DFT results

rev-vdW-DF2 gives S on one Ti site 2.2 Å below the TiN(100) surface (S relaxes off the site) (remark: run without spin, though it may be magnetic; metastable, as the impurity lies over 1 eV lower away from the site) a height h of S above the top atoms of the bare surface of -2.53 angstrom, a Δr(S) relative to the lattice site of 0.93 angstrom, a d$_{min}$(S–N) of 1.72 angstrom, a d$_{min}$(S–Ti) of 2.28 angstrom, a Bader charge on S of 0.08 e and a maximum host-atom displacement of 0.62 angstrom.
rev-vdW-DF2 predicts that one S atom filling a single Si vacancy 3.3 Å beneath the Ni/Si-terminated (010) facet of NiSi (axes b < a < c) has a height h of S above the top atoms of the bare surface of -3.30 angstrom, a Δr(S) relative to the lattice site of 0.07 angstrom, a d$_{min}$(S–Ni) of 2.21 angstrom, a Bader charge on S of -0.54 e and a maximum host-atom displacement of 0.09 angstrom.
rev-vdW-DF2 predicts that atomic sulfur adsorbed on the aluminum-terminated (100) surface of NiAl (1.5 S atoms/nm², most stable site) has a height h of S above the top atoms of the bare surface of 1.61 angstrom, a d$_{min}$(S–Al) of 2.54 angstrom and a Bader charge on S of -1.48 e.